Computed values

Q: What does r²SCAN give for Mo substituting for Al in V2AlC MAX phase in P63/mmc (1 in 8)?
A: The a is 2.881 Å, the unit cell dimension c is 13.19 Å, the ⟨d_NN⟩ (dopant site, 12-fold coordination) is 2.815 Å and the per-atom volume change ΔV/V_0 is 0.267 %.

Task: estimate the r²SCAN result for a Pt_Ni center (next to 11 Ni and 1 P) in Ni8 P1 in I4/mmm (1 in 24).
Answer: near-Fermi-level density of states (DOS, window half-width ≈ 0.4 eV) 0.972 states/eV per atom, spin polarization around the Fermi energy -52.48 %, net spin magnetic moment per cell 11.92 μ_B and largest atomic spin magnetic moment 0.649 μ_B

Task: estimate the mTASK result for Ge1 Ni2 Si1 Ti2 in R3m.
Answer: theoretical maximum gap around the Fermi energy 0.858 eV and theoretical HOMO-LUMO energy gap ΔE_HL 0.858 eV

Task: estimate the PBEsol result for Hg2 S2 Se1 Te1 Zn2 in Cm.
Answer: cell volume per atom 25 Å3/atom

Q: What does r2SCAN+rVV10 give for a Sb_S center (next to 1 Cu and 3 Ti) in Cr1 Cu2 S8 Ti3 in R-3m (1 in 16) (remark: not the ground state)?
A: The substitution energy E_sub is 2.9 eV.

Task: estimate the v2-sregTM result for the (0 1 0) Hf1 Nb1 Zr3 surface in P-1 (14.0 Å film).
Answer: near-Fermi-level density of states (DOS, window half-width ≈ 0.2 eV) 1.330 states/eV per atom

Task: estimate the SevenNet-l3i5 (machine-learned potential) result for a Cl_O center (1-fold site) in Ba1 O8 S2 Sr1 in P-3m1 (1 in 24).
Answer: substitution energy E_sub 2.3 eV

Q: What does r²SCAN give for Au10 Mo1 Re1 in Imm2?
A: The density is 18.18 g/cm3, the mean nearest-neighbor separation is 2.804 Å, the a is 8.598 Å, the cell length b is 9.645 Å, the unit cell dimension c is 4.961 Å and the average distance between Mo and its 12 nearest neighbours is 2.887 Å.

Q: What does r2SCAN+SOC give for the (0 0 1) Pd1 Sb1 Zr1 surface in Pnma (11.9 Å film)?
A: The work function Φ is 3.7 eV.

Q: What does PBEsol give for Bi2 Ni1 Ru1 Ti2 in I-42d?
A: The E_form is -0.3 eV/atom.

Task: estimate the LDA result for a neutral Va_Zn center in Ca2 Pd3 Zn1 in R-3m (24-atom cell, from the pure elements) (remark: doubtful: it includes the strain energy of another functional's geometry).
Answer: formation energy E_f 2.2 eV

Q: What does r²SCAN give for Cr substituting for Sn in a sheet of WSnS4 (1 in 6)?
A: The a is 3.350 Å, the cell length b is 6.145 Å, the height difference Δz between the highest and lowest atoms is 3.118 Å, the ⟨d_NN⟩ (dopant site, 6-fold coordination) is 2.416 Å and the relative change in area per atom is -2.766 %.

Q: What does HSE06 give for the (0 0 1) Nb11 Ta1 surface in Immm (9.8 Å film)?
A: The work function Φ is 3.5 eV.

Q: What does optB88-vdW give for La2 Lu3 O9 Y1 in P3m1 (remark: doubtful: it includes the strain energy of another functional's geometry)?
A: The E_form is -3.9 eV/atom.

Task: estimate the AM05 result for α-magnesium sesquicarbide.
Answer: cell volume per atom 13 Å3/atom

Task: estimate the PBEsol result for a neutral Ag_Sb center in Ag4 Bi1 Sb1 in F-43m (48-atom cell, from the pure elements) (remark: doubtful).
Answer: formation energy E_f -0.2 eV

Q: What does r²SCAN give for Cr substituting for Mn in Hf2MnRh in P4/mmm (1 in 8)?
A: The substitution energy E_sub is 0.7 eV.

Q: What does MACE-MPA-0 (machine-learned potential) give for a neutral Va_Hf center in Hf1 N2 Ti1 in R-3m (28-atom cell, from the pure elements)?
A: The formation energy E_f is 2.4 eV.

Q: What does MACE-MPA-0 (machine-learned potential) give for Al3 Ni1 Pd1 Pt1 Zr3 in P-6?
A: The isotropic shear modulus μ (Hill approximation) is 40.92 GPa, the VRH Young's modulus is 111.3 GPa, the max. Γ phonon freq. (computed cell) is 294.7 1/cm, the Poisson's ratio ν_H in the Hill approximation is 0.360, the polycrystalline longitudinal elastic wave velocity v_l is 4.956 km/s and the shear sound speed (polycrystalline) is 2.316 km/s.

Q: What does LDA give for Pt substituting for Ir in Ti2CrIr in P4/mmm (1 in 8) (remark: doubtful: it includes the strain energy of another functional's geometry)?
A: The substitution energy E_sub is 0.7 eV.

Q: What does PBEsol+SOC give for Ba3FeTa2O9 in P-3m1?
A: The theoretical band gap is 0.0 eV.

Q: What does HISS give for a sheet of Cl1 H1 O1 Th1 in R-3m (2 layers) (remark: doubtful)?
A: The m_h* (harmonic average over directions) is 4.629 mₑ.

Q: What does HISS+SOC give for the (100) surface of Zr2MoGe2 in P4/mbm (10.2 Å film)?
A: The near-Fermi-level density of states (DOS, window half-width ≈ 0.2 eV) is 0.563 states/eV per atom.

Task: estimate the MACE-MPA-0 (machine-learned potential) result for B5N3As2 in Cm (remark: doubtful: it relaxed to a cell whose proportions differ from the given one's by over 8%).
Answer: bulk modulus B_0 203 GPa

Task: estimate the r²SCAN result for a neutral Mg_Ag center (site 1 of 3) in Ag4 Ga3 Mg1 Sr2 in P-4m2 (30-atom cell).
Answer: average outward relaxation of the first-neighbor shell around the defect 0.086 Å and maximum atomic displacement in the host lattice 0.118 Å

Q: What does LDA give for the (0 1 0) Ge1 Rh1 Zr1 surface in Pnma (6.0 Å film) (remark: doubtful: the cells may differ in a second way, such as a distortion that only some of them made, so their differences needn't come from the stated change)?
A: The work function Φ is 4.5 eV.

Task: estimate the LDA result for the (1 0 0) Ag1 Ge1 In1 O4 surface in I-4 (5.4 Å film).
Answer: electron affinity 5.9 eV

Task: estimate the PET-OMAD-S+D3(BJ) (machine-learned potential) result for Hf2 S1 Se3 in Pmn21.
Answer: min. optical phonon freq. at Γ (imag. as negative) 25.25 1/cm

Q: What does r²SCAN give for a Ga_Al center in Al1 Mo1 V6 in Amm2 (1 in 4)?
A: The a is 4.210 Å, the cell length b is 6.074 Å, the unit cell dimension c is 8.557 Å, the ⟨d_NN⟩ (dopant site, 14-fold coordination) is 2.793 Å and the per-atom volume change ΔV/V_0 is -0.174 %.

Q: What does r²SCAN give for a neutral Co-on-In antisite (next to 1 Co, 4 Hf, 5 In and 2 Zr) in Hf2Zr2Co2In5 in P2/m (33-atom cell) (remark: doubtful)?
A: The spin polarization around the Fermi energy is -0.49 %, the net spin magnetic moment per cell is 1.215 μ_B and the largest atomic spin magnetic moment is 1.853 μ_B.

Task: estimate the OFR2 result for a Pt_In center in InN (indium(III) nitride) in F-43m (1 in 27) (remark: doubtful).
Answer: net spin magnetic moment per cell 1 μ_B and largest atomic spin magnetic moment 0.445 μ_B

Q: What does r2SCAN+rVV10 give for the (10-11) Al3 Co2 surface in R-3m (4.7 Å film)?
A: The work function Φ is 4.2 eV.